Computed values

Ti$_{8}$ON$_{4}$ (space group P$\bar{4}$m2, tetragonal)
functional: r²SCAN
elastic constant C$_{11}$: 323 GPa
elastic constant C$_{12}$: 213 GPa
elastic constant C$_{13}$: 131 GPa
elastic constant C$_{33}$: 327 GPa
elastic constant C$_{44}$: 115 GPa
elastic constant C$_{66}$: 65.5 GPa

Rh$_{5}$AuZn$_{6}$ (space group Immm, orthorhombic)
functional: r²SCAN
formation energy per atom: -0.44 eV per atom

Cu$_{5}$Zn$_{7}$ (space group C2/m, monoclinic)
functional: r²SCAN
⟨V$_{Bader}$⟩(Cu): 12.7 Å³
⟨V$_{Bader}$⟩(Zn): 12.7 Å³

HoICl$_{2}$ (space group C2/m, monoclinic)
functional: r2SCAN+rVV10
m$_{e}$*: 0.91 m_0

K$_{3}$NaU$_{3}$S$_{8}$ (space group R$\bar{3}$m, rhombohedral)
functional: r2SCAN+rVV10
electron density-of-states effective mass: 6.8 m_0
N$_{C}$ (300 K): 4.4e+20 cm⁻³
energy of the next same-spin conduction band above the lowest conduction band: 0.00 eV
opposite-spin CB edge relative to the overall CB minimum: 0.92 eV
valence-band hole effective mass: 7.9 m_0
m$_{dh}$*: 8.6 m_0

Mg$_{3}$WN$_{3}$ (space group Cmcm, orthorhombic)
functional: r²SCAN
absorption cross section per particle volume (C$_{abs}$/V) for a small sphere immersed in water, 400 to 700 nm: 13 μm²/μm³
absorption cross section per particle volume (C$_{abs}$/V) for a small sphere immersed in water, 700 to 1350 nm: 7.7 μm²/μm³

Ru2Rh9Pt (space group P4/mmm)
functional: r²SCAN
optical reflectivity R at 450 nm: 77 %
optical reflectivity R at 550 nm: 81 %
optical reflectivity R at 633 nm: 82 %
optical reflectivity R at 650 nm: 81 %

In(SO$_{4}$)(OH) (space group C2/c, monoclinic)
functional: r²SCAN
NN H–O separation: 0.97 Å
NN S–O separation: 1.48 Å
NN In–O separation: 2.08 Å